| Compound | Symmetry | Case | Method | Remark | Isotropic hyperfine constant a_iso of ¹³⁹La [MHz] | Anisotropic ¹³⁹La hyperfine coupling constant b (A∥ = a + 2b) [MHz] |
|---|---|---|---|---|---|---|
| hexagonal La2O3 | P-3m1, No. 164 | carbon replacing lanthanum, charge +3, spin 1, about C1 symmetry, nucleus: La with 7 O at 2.32 to 2.70 Å, 2.7 Å from the atom with the most spin | r2SCAN on HSE06 geometries | a lower, rearranged state exists; not fully relaxed; the isotropic part lacks core polarization | -2.52 | 14.8 |